Computed values

MACE-MPA-0 (machine-learned potential) predicts that Cu₉Hg₂Ge [P4/mmm, #123] (on the lattice of Cu9Zn2Ge) has a bulk modulus B of 187 GPa.
PBEsol gives neptunium hexaboride [P4/mmm, #123] a bulk modulus B of 182 GPa.
r2SCAN+D3(BJ) gives Cd2TeCl2 [P-3m1] a bulk modulus B of 32 GPa.
r2SCAN gives PdHgF₆ [R3̄, #148] a bulk modulus B of 37 GPa.
SevenNet-0 (machine-learned potential) predicts that UCo₂Ni₂In [P4̄m2, #115] has a bulk modulus B of 157 GPa.
MACE-MPA-0 (machine-learned potential) gives La₄PTe₂O [P2/m, #10] a bulk modulus B of 64 GPa.
PET-OMat-S (machine-learned potential) predicts that MoPtGe [Pnma] has a bulk modulus B of 199 GPa.
MACE-MPA-0 (machine-learned potential) gives ScNiCr2O6 [R3] (remark: not the ground state) a bulk modulus B of 195 GPa.
HSE06 predicts that PdAuIn₄ [P4/mmm, #123] has a bulk modulus B of 79 GPa.
PBEsol predicts that quaternary Heusler CrFeCoGe [F4̄3m, #216] has a bulk modulus B of 242 GPa.
GFN1-xTB (tight binding) predicts that Cu₇Pb [Fm3̄m, #225] has a bulk modulus B of 74 GPa.
HSE06 gives Ta₄RhNi [I422, #97] a bulk modulus B of 239 GPa.
EAM (force field) predicts that TiTa₂Mo [F4̄3m, #216] has a bulk modulus B of 185 GPa.
EAM (force field) gives Pd6Co [C2/m] a bulk modulus B of 202 GPa.
MACE-MPA-0 (machine-learned potential) predicts that RhPt5Ni4 [P4/mmm] has a bulk modulus B of 227 GPa.
PET-OMat-S (machine-learned potential) gives Li₄CoN₂ [Immm, #71] a bulk modulus B of 50 GPa.